DFT results

At the vdW-DF-cx level, In4AlPAs4 (Imm2) (at 1.5 GPa) shows a computed minimum direct band gap of 0.242 eV.